We ran rigid-ion Morse (force field) on MgO (space group P42/mnm) (+2% uniaxial strain along [001]) and found that its strain energy per atom is 1.013 meV atom⁻¹ and its uniaxial stress (tension positive) is 1.254 GPa.